Computed values

We ran r²SCAN+U on CuAg₂O₄ (space group No. 14) and found that its signed distance to the hull of all other phases (positive above) is 31 meV atom⁻¹.
When ScYTe₂ (space group No. 51) is calculated with DFT (r2SCAN), the signed distance to the hull of all other phases (positive above) is 27 meV atom⁻¹ and the density of states at the Fermi level is 0.64 per eV per atom.